* Mn₂AuN [P2₁/m, no. 11]: DFT (r2SCAN) Mn 3d partial density of states at the Fermi level per eV per Mn atom 0.35, Au 5d partial density of states at the Fermi level per eV per Au atom 0.087, N 2p partial density of states at the Fermi level per eV per N atom 0.18